Calculated properties

PbSiO3 in Pmmn, on the lattice of PbCO3 / LMBJ / harmonic mean of the directional hole effective masses: 1.206 m_e